Q: What does r2SCAN molecular dynamics give for the recoil ejection of TiCl4 from the surface of (100) surface of TiN, initially bare, where 2.8 N per nm² are each replaced by 3 Cl (E$_{kick}$ = 8.415 eV away from the surface along its normal, on TiCl$_4$ as a whole incl. bridging ligands, single run, 1 Ti-N and 4 Cl-Ti anchoring bonds, Ti 0.48 Å below the topmost atom, 0.71 nm² cell, 0 K)?
A: The force pulling the TiCl4 back (at 19.22 fs) is 5.13 eV/Å, the force pulling the TiCl4 back (at 41.68 fs) is 3.59 eV/Å, the force pulling the TiCl4 back (at 66.94 fs) is 2.63 eV/Å, the force pulling the TiCl4 back (at 100.62 fs) is 1.05 eV/Å and the force pulling the TiCl4 back (at 139.92 fs) is 0.40 eV/Å.